niobium metal [Im-3m], freestanding (110) thin film (t = 1.17 nm), 5 layers of atoms, upper face decorated with ordered nitrogen adatoms at an areal density of 6.4 nm⁻²
functional: r2SCAN
remark: magnetic here, unlike the bulk, perhaps spuriously
relaxed interlayer spacing (layers 1 and 2 from the top): 2.389 Å
relaxed interlayer spacing (layers 2 and 3 from the top): 2.318 Å
relaxed interlayer spacing (layers 3 and 4 from the top): 2.362 Å

copper dialuminide [I4/mcm], freestanding (110) thin film (t = 3.11 nm), 29-layer slab, Al-terminated on both sides, outermost Al–Al interlayer spacing 1.35 Å before relaxation, ordered F adlayer on the top surface at 4.9 atoms/nm²
functional: r2SCAN
relaxed interlayer spacing (layers 1 and 2 from the top): 1.452 Å
relaxed interlayer spacing (layers 2 and 3 from the top): 0.634 Å
relaxed interlayer spacing (layers 3 and 4 from the top): 0.826 Å

tantalum mononitride [Fm-3m], freestanding (100) thin film (t = 2.2 nm), number of atomic layers N = 10
functional: r2SCAN
relaxed interlayer spacing (layers 1 and 2 from the top): 2.245 Å
relaxed interlayer spacing (layers 2 and 3 from the top): 2.251 Å
relaxed interlayer spacing (layers 3 and 4 from the top): 2.269 Å